At the r2SCAN+rVV10 level, Y₃SbTe₂Cl₂ in Cmmm, no. 65 shows a formation energy per atom of -1.9 eV per atom.

According to r2SCAN, ZrPtCuIn in F-43m, no. 216 has a formation energy per atom of -0.7 eV per atom.

According to r2SCAN+U, Fe2GaO4 in Imma has a formation energy per atom of -1.8 eV per atom.

At the r2SCAN level, CsLuF₄ in Cmme, no. 67 shows a formation energy per atom of -3.9 eV per atom.